Compound	Space group	System	Theory	Remark	Surface energy σ [J/m2]
AgMg₃	P6₃/mmc	(0001) face, 12.2 Å thick	SevenNet-l3i5 (machine-learned potential)	-	0.51
NiAgIn	P3m1	(112̄0) face, 6.6 Å thick	PBEsol	-	1.04
ZrVP	Pnma	(100) surface, 9.8 Å film	r²SCAN	doubtful: it includes the strain energy of another functional's geometry	2.45
TiTaNbC₃	Imm2	(010) face, 6.6 Å thick	r²SCAN	doubtful: it includes the strain energy of another functional's geometry	1.59